Calculated properties

At the Boltzmann equation in r2SCAN+rVV10 level, MgSrBaAs2 (#36) shows a share of the lattice thermal conductivity that is tunnelling between modes at 300 K by the Boltzmann equation in r2SCAN of 3.66 %, a ratio of the best direction's lattice thermal conductivity to the worst's at 300 K by the Boltzmann equation in r2SCAN of 1.82, a lattice thermal conductivity in its worst direction at 300 K by the Boltzmann equation in r2SCAN of 1.80 W/(m K), a mean width of the phonons, as a share of their frequency, at 300 K by the Boltzmann equation in r2SCAN of 1.45 % and a mean lattice thermal conductivity in r2SCAN with dispersion forces at 300 K of 2.53 W/(m K).

According to r2SCAN, for the best-conducting or the mean polarisation, Al4Co2Mn (#166) (remark: above a zero of ε1 at 1.63 eV that is too damped to count) has an energy of the lowest plasmon for the best-conducting or the mean polarisation of 18.07 eV.

According to r2SCAN, pyrochlore Sn2Bi2O7 has a volume of 13.6 Å³/atom.

According to r2SCAN+rVV10, TlIn5S7 (P21/m) has a shear modulus of 25 GPa and a Young's modulus of 63 GPa.

According to the Boltzmann equation for a metal (on r2SCAN's electron-phonon coupling, with PBEsol's spin-orbit correction), TaHfN (#129) has a mean free path of electrons at 300 K in r2SCAN, with any correction for spin-orbit coupling of 5.1 nm, a phonon-limited resistivity at 300 K of 28.91 μΩ cm, a resistivity at 300 K of a square wire 8 nm wide in r2SCAN, with any correction for spin-orbit coupling of 43.4 μΩ cm, a Drude lifetime of the electrons at 300 K in r2SCAN, with any correction for spin-orbit coupling of 7.4 fs, a ratio of the highest to the lowest resistivity by direction in r2SCAN, with any correction for spin-orbit coupling of 1.27 and a phonon-limited resistivity at 300 K along the best direction in r2SCAN, with any correction for spin-orbit coupling of 26.84 μΩ cm.

At the r2SCAN level, Ga2Cu2La (#129) shows a formation energy of -0.48 eV/atom.

At the r2SCAN level, RuZr3O (#63) shows a magnetic moment of 0.00 μB/atom.

At the Meep, on r2SCAN+U with the gap of HSE06 level, epsilon-FeO(OH) (Pmn21) shows a wire-grid extinction ratio at 248 nm of 24.5 dB and a wire-grid transmittance at 248 nm of 49 %.